Simulation summary

## substitution step from [TeO(HO2)(OH)4]⁻ to [TeO(HO2)2(OH)3]⁻ in water (H2O2 consumed, H2O released), ligand, in any protonation state: peroxide
ωB97M-V/C-PCM//B3LYP-D4 with no outer waters results
remark: not checked against measurements, and ωB97M-V/SMD's mean absolute error on binding constants is 8.1 log units
log10 equilibrium constant (25 °C): 0.2

## amorphous gallium zinc oxide (1:5 Ga:Zn) with one O replaced by Cl, at an O site originally bonded to Zn at 1.90 Å, Zn at 1.95 Å, Zn at 1.99 Å, Zn at 2.06 Å, Fermi level at the conduction band minimum, against ½Cl2 and ½O2
HISS results
remark: a learned potential made the glass; not checked against measurements; one site in one model; includes a lasting rearrangement of the glass
charged-state formation energy (q = -1): 2.74 eV

## amorphous SiO2 with 4.1 OH/nm², reaction [C5H8N2]H* + RuO4 → [C5H8N2]ORuO2(OH)* at a full inhibitor layer of 1,3-dimethylimidazol-2-ylidene (bound by IMe + H* → C5H9N2*; 0.7 per nm²), 1.45 nm² cell, gas at 10 Pa
transition-state theory on HSE06-D3(BJ)//r2SCAN+rVV10 results
remark: not checked against measurements; one patch of a glass that a learned potential made; the slab has a lower form; with estimated vibrations
common logarithm of the net per-site reaction rate in s⁻¹ at 150 °C, competition from other reactions ignored: -5.0
common logarithm of the net per-site reaction rate in s⁻¹ at 250 °C, competition from other reactions ignored: -4.0
common logarithm of the net per-site reaction rate in s⁻¹ at 350 °C, competition from other reactions ignored: -3.3

## Rh (space group No. 225), Zn_Rh defect
r2SCAN meta-GGA results
relaxation volume in a 216-site supercell: -0.3 Å³
shortest defect–Rh distance: 2.69 Å
Bader charge on the Zn point-defect atom: 0.52 e